DFT results

- In₂Cu₂Pd₂TiZr [No. 115], Pb_{In} center (14-fold site), substitution level 1/8: PET-OMat-S (machine-learned potential) substitutional energy 0.77 eV
- In₂Sc₆O [No. 225], Cd_{In} center, substitution level 1/8: r2SCAN substitutional energy 0.64 eV
- La2NiZn3 [Pmm2], Ga substituting for Zn (next to 1 Ni and 2 Zn), 1 in 12: r2SCAN+SOC substitutional energy -0.59 eV
- InCs₂F₅ [No. 123], Rb_{Cs} center, substitution level 1/8: HSE06 substitutional energy 0.14 eV
- AlN [No. 160], As_{N} center (site 2 of 5), substitution level 1/35: PBEsol (remark: doubtful: two programs disagree under PBEsol) substitutional energy 5.27 eV
- beta′-MoO3 [P21/c], Mg substituting for Mo (site 1 of 2), 1 in 8: r2SCAN+rVV10 (remark: doubtful: it includes the strain energy of another functional's geometry) substitutional energy 6.94 eV
- SiO₂ [No. 2], Pb_{Si} center (site 2 of 2), substitution level 1/12: HSE06 (remark: doubtful: it includes the strain energy of another functional's geometry) substitutional energy 8.13 eV
- Bi₆LaCa [No. 123], As_{Bi} center (next to 8 Bi and 4 Ca), substitution level 1/24: LDA (remark: doubtful: it includes the strain energy of another functional's geometry) substitutional energy 0.09 eV